First-principles data

Compound & Space group & Case & Theory & Remark & Substitution energy E$_{sub}$ [eV] \\
\hline
La4GePTe2 & P2/m & Se substituting for P, 1 in 4 & SevenNet-l3i5 (machine-learned potential) & - & -0.74 \\
double perovskite Ba$_2$MgMoO$_6$ & - & Cl atom occupying an O lattice site, on 1 of 24 sublattice sites & MS0 & doubtful: it includes the strain energy of another functional's geometry & 3.39 \\
ScAgZnAl & F-43m & Sn substituting for Al, 1 in 8 & rev-vdW-DF2 & doubtful: it includes the strain energy of another functional's geometry & 0.48 \\
TaAu4 & C2/m & Cr substituting for Ta, 1 in 6 & r²SCAN & doubtful: it includes the strain energy of another functional's geometry & -1.09 \\
Ga$_4$GeSb$_2$Se & I$\bar{4}$2m & Bi atom occupying a Sb lattice site, on 1 of 10 sublattice sites & SCAN+rVV10 & doubtful: it includes the strain energy of another functional's geometry & 0.42 \\
O$_{12}$W$_4$Zr & I4/mmm & Ta atom occupying a W lattice site, on 1 of 8 sublattice sites & rSCAN & doubtful: it includes the strain energy of another functional's geometry & -3.02 \\
S$_2$SnTe$_2$Zr & P3m1 & In atom occupying a Sn lattice site (next to 6 S), on 1 of 8 sublattice sites & PET-OMAD-S (machine-learned potential) & doubtful: it includes the strain energy of another functional's geometry & -0.12 \\
ClNa$_3$O$_4$W & P4/nmm & S atom occupying an O lattice site, on 1 of 16 sublattice sites & WC & doubtful: it includes the strain energy of another functional's geometry & 2.70 \\
orthorhombic tungsten monoboride & - & Re atom occupying a W lattice site, on 1 of 14 sublattice sites & r²SCAN+SOC & doubtful: it includes the strain energy of another functional's geometry & 0.59 \\
kotulskite (palladium monotelluride) & - & Ru atom occupying a Pd lattice site, on 1 of 16 sublattice sites & r²SCAN & - & 0.72 \\
Ti3Hf2C2N3 & R-3m & W substituting for Hf, 1 in 8 & r²SCAN+SOC & - & 2.84 \\
Bi$_3$InTe$_6$ & Cm & Ge atom occupying a Bi lattice site (site 3 of 3), on 1 of 9 sublattice sites & MACE-MPA-0+D3(BJ) (machine-learned potential) & doubtful & 0.41 \\
GeSi$_{13}$ & Cm & P atom occupying a Si lattice site (site 7 of 7), on 1 of 65 sublattice sites & HSE & - & 0.45 \\
BiO$_3$Y & C2/c & Zr atom occupying a Bi lattice site, on 1 of 8 sublattice sites & LDA & doubtful: it includes the strain energy of another functional's geometry & -6.04 \\
Al$_3$Ga$_2$P$_4$Sb & Imm2 & S atom occupying a P lattice site (site 3 of 4), on 1 of 12 sublattice sites & TM & doubtful: it includes the strain energy of another functional's geometry & 0.26 \\
Sb$_2$SnTe$_4$ & R$\bar{3}$m & S atom occupying a Te lattice site (3-fold site), on 1 of 16 sublattice sites & PET-OMat-S (machine-learned potential) & doubtful: it includes the strain energy of another functional's geometry & 0.08 \\
AgHfPd$_2$ & P4/mmm & Ta atom occupying a Hf lattice site, on 1 of 8 sublattice sites & rev-vdW-DF2 & doubtful: it includes the strain energy of another functional's geometry & 1.75 \\
two-layer pseudowollastonite (CaSiO3) & C2/c & V substituting for Si (site 1 of 2), 1 in 6 & r²SCAN+rVV10 & - & 1.85 \\
tungsten diphosphide (WP$_2$) & C2/m & Nb atom occupying a W lattice site, on 1 of 12 sublattice sites & BEEF-vdW & doubtful: it includes the strain energy of another functional's geometry & -0.96 \\
ZrFeCo4 & F-43m & Pt substituting for Fe, 1 in 4 & HSE & doubtful: it includes the strain energy of another functional's geometry & -1.92 \\
Al$_2$Ga$_5$N$_8$Sc & Cm & Sn atom occupying a Ga lattice site (site 5 of 5), on 1 of 10 sublattice sites & mBEEF & doubtful: it includes the strain energy of another functional's geometry & 3.36 \\
cubic double perovskite Cl$_6$Cs$_2$InK & - & Cd atom occupying an In lattice site, on 1 of 4 sublattice sites & GGA-PBEsol & doubtful & 2.51 \\
Cs$_2$PdSeTe & Cm & As atom occupying a Te lattice site, on 1 of 7 sublattice sites & GGA-PBEsol & - & 1.27 \\
monoclinic tungstic oxide & P2$_1$/c & Co atom occupying a W lattice site (site 1 of 2), on 1 of 8 sublattice sites & HSE & doubtful: it includes the strain energy of another functional's geometry & 9.88 \\